Computed values

According to hybrid DFT (HSE06), stannite Cu₂CoSnS₄ has a theoretical band gap of 1.53 eV.
According to hybrid DFT (HSE06), InGa₂N₃ in Cmc2₁ has a theoretical band gap of 2.16 eV.